Simulation summary

compound, space group, case, method, remark, result
ordered Mg0.5Cd0.5SnP2, I-4, (110) facet, "HSE06, as a correction to r2SCAN+rVV10", about 0.5 eV less on a face of like energy, HSE06 depth of the valence band maximum below the vacuum level 5.74 eV; hybrid-functional (HSE06) electron affinity at the most stable facet 4.02 eV
Cd3Te2S, Imm2, -, r2SCAN+rVV10, -, mass density 5.56 g/cm^3; signed distance to the hull of all other phases (positive above) 20 meV atom⁻¹; atomisation energy per atom 2.60 eV atom⁻¹
Fe3Si2O8, P21/c, -, r²SCAN, -, magnetic moment 0.0 Bohr magnetons per atom
MgSb4Te7, P-3m1, -, HSE06+D3, relaxed again to a c axis 6% shorter than its try's, HSE06 bulk modulus 46 GPa; HSE06 shear modulus G 28 GPa; E (HSE06) 70 GPa
Ba6La2Ga4O15, Cc, -, r²SCAN, -, mass density 6.23 g/cm^3; signed distance to the hull of all other phases (positive above) -1 meV atom⁻¹; atomisation energy per atom 5.57 eV atom⁻¹
ZnInAsSe, Pmn21, -, HSE06, -, theoretical band gap 1.1 eV
MgB4, Pnma, -, HSE06, -, theoretical minimum direct band gap 1.11 eV
LuCuAl, Imma, -, r²SCAN, -, mass density 8.46 g/cm^3; signed distance to the hull of all other phases (positive above) 69 meV atom⁻¹; atomisation energy per atom 4.35 eV atom⁻¹; density of states at the Fermi energy 0.62 per eV per atom